| Formula | Method | Valence offset (film less substrate) [eV] | Conduction offset (film less substrate) [eV] |
|---|---|---|---|
| LaCrO3(110) on top of WSe2(0001) | r2SCAN+rVV10 with HSE06 band edges | -0.865 | 2.13 |
| RuGa2(010) on top of Ge2Sb2Te5(0001) | r2SCAN+rVV10 with HSE06 band edges | 0.608 | 0.865 |